Simulation summary

r²SCAN+rVV10 with independent particles and HSE06's gap, where absorption reaches 1 per μm gives NaTaN2 (R-3m) (remark: by direct transitions alone, 0.69 eV above the indirect gap) a photon energy at which absorption reaches 1 per μm of 2.93 eV.
DFT (r2SCAN) predicts that triclinic Zn3(BO3)2 (P-1) has a magnetic moment of 0.00 μB/atom.
r²SCAN+rVV10 predicts that tetragonal TlBiS2 (P4/nmm) has a calculated band gap of 0.95 eV. In experiments on TlBiS2 (R-3m), the band gap is 0.4 eV.
a learned potential, at 300 K with vibrations, on a structure that the potential relaxed and DFT didn't gives orthorhombic MoAl3B8 (Fmmm) a volume at 300 K with vibrations by a learned potential of 8.57 Å³ per atom.